Calculated properties

In6C3Te2S (space group Cm) was studied in DFT (PBE), where its energy of mixing from In2CTe and In2CS in the R3m structure equals 1.982 meV/atom.